Computed values

LaAgNb2O7 (space group I-4m2); r2SCAN; shear modulus: 30 GPa; tensile modulus: 83 GPa
Sc3Co2 (space group C2/m); PBEsol; ρ_calc: 4.89 g/cm3; energy relative to competing phases: 40 meV atom⁻¹; N(EF): 0.90 per eV per atom